When Ag5Au6Sb (Immm) is calculated with r2SCAN, the Fermi-level DOS projected onto Ag 4d orbitals (per eV per Ag atom) is 0.044, the Fermi-level DOS projected onto Au 5d orbitals (per eV per Au atom) is 0.075, the Fermi-level DOS projected onto Sb 5s orbitals (per eV per Sb atom) is 0.050 and the Fermi-level DOS projected onto Sb 5p orbitals (per eV per Sb atom) is 0.61. We ran r²SCAN+rVV10 on C6H10N18O4 (P21/c) and found that its calculated smallest valence-to-conduction band separation at the same k-point is 2.41 eV. We ran r²SCAN shifted to the HSE06 gap + spin-orbit coupling on monoclinic sodium yttrium iodide (NaYI₄) (P2/m) and found that its lowest photon energy with direct absorption coefficient α_dir ≥ 1 μm⁻¹ is 3.19 eV, its calculated blueshift of the absorption onset from the bandgap is 0.27 eV, its lowest photon energy with direct absorption coefficient α_dir ≥ 10 μm⁻¹ is 4.14 eV, its direct absorption coefficient at 589 nm is 0.00 per μm and its η_max of an ideal 0.5 μm thick solar cell (direct transitions only) is 2.7 %. We ran r²SCAN+U on rhombohedral scandium vanadium oxide (Sc₃VO₆) (R3̄) and found that its hole effective mass in the ab plane is 9.7 m_0 and its hole effective mass along the c axis is 11 m_0. We ran HSE06 on monoclinic La₄SiTe₂Se (P2/m) and found that its bandgap calculated with spin–orbit coupling (SOC) is 0.00 eV. When triclinic C₁₆H₁₁AgF₂N₃O₂P (P1̄) is calculated with r²SCAN+rVV10, the single-crystal elastic constant C11 is 18.0 GPa, the single-crystal elastic constant C12 is 6.4 GPa, the single-crystal elastic constant C13 is 30.9 GPa, the single-crystal elastic constant C22 is 23.0 GPa, the single-crystal elastic constant C23 is 19.5 GPa and the single-crystal elastic constant C33 is 134 GPa. When monoclinic rubidium protactinium plutonium telluride (Rb₂Pa₂PuTe₆) (C2/m) is calculated with r²SCAN+rVV10, the volume magnetization μ0M is 0.21 T and the spin polarization at the Fermi level is 100 %. We ran r2SCAN on trigonal copper(I) hexafluoroarsenate (P3̄1c) and found that its electron density-of-states effective mass is 0.57 m_0, its 300 K effective density of conduction-band states NC is 1.1e+19 cm⁻³, its splitting between the lowest and second-lowest conduction bands is 1.21 eV, its effective mass (holes) is 14 m_0, its hole DOS effective mass is 26 m_0 and its effective density of states in the valence band at 300 K is 3.2e+21 cm⁻³. We ran r2SCAN on cubic titanium indium carbide (Ti₆In₂C) (Fm3̄m) and found that its 3d orbital population per Ti atom (occupied states) is 2.9, its centroid of the occupied Ti 3d PDOS (EF = 0) is -1.59 eV, its 5s orbital population per In atom (occupied states) is 1.2, its centroid of the occupied In 5s PDOS (EF = 0) is -6.41 eV, its 5p orbital population per In atom (occupied states) is 2.8 and its centroid of the occupied In 5p PDOS (EF = 0) is -2.40 eV. We ran r²SCAN+rVV10 on orthorhombic thallium indium chloride (TlInCl₂) (Amm2) and found that its mean Tl Bader volume is 28.9 Å³, its mean In Bader volume is 26.9 Å³ and its mean Cl Bader volume is 29.9 Å³. When pyrochlore Bi₂Rh₂O₇ is calculated with r2SCAN, the total magnetic moment per atom is 0.0 μ_B/atom. We ran r²SCAN+rVV10 on monoclinic Pb₃SnBr₆Cl₂ (C2/m) and found that its CBM effective mass is 0.48 m_0. When cubic Sr₂Sn intermetallic (Fm3̄m) is calculated with HSE06, the calculated E_gap is 0.9 eV. When monoclinic Tl₃UGe₂Te₆ (C2/m) is calculated with HSE06, the calculated smallest valence-to-conduction band separation at the same k-point is 0.79 eV. When tetragonal Mg₃Ag₇Ga₂ intermetallic (I4/mmm) is calculated with r2SCAN, the ε1 at 633 nm is -9.1 and the ε″(633 nm) is 13. We ran r²SCAN+rVV10 on monoclinic potassium osmium chloride (KOsCl₆) (C2/c) and found that its minimum osmium–chlorine bond distance d_min is 2.30 Å and its minimum potassium–chlorine bond distance d_min is 3.18 Å.